Computed values

| crystal | space group | system | theory | volume [Å³ per atom] |
|---|---|---|---|---|
| VNi3Se4 | P-43m | - | optB88-vdW | 20.1 |
| MgNb2Ni3 | P4/mmm | +0.8% biaxial strain in the (001) plane | HSE06 | 13.9 |
| ZrHf3N4 | I4/mmm | - | PBEsol | 11.5 |
| Y2ScInN4 | Cmmm | +2.4% biaxial strain in the (001) plane | r2SCAN | 13.9 |